Calculated properties

γ-zinc phosphate
functional: DFT-r2SCAN
C44: 36.8 GPa
C55: 26.3 GPa
C66: 27.0 GPa
C15: -5.9 GPa
C25: -9.8 GPa
C35: -11.8 GPa

La3Pd4Si2 (C2/m, No. 12)
functional: DFT-r2SCAN
C11: 102 GPa
C12: 67.2 GPa
C13: 66.1 GPa
C22: 143 GPa
C23: 68.6 GPa
C33: 118 GPa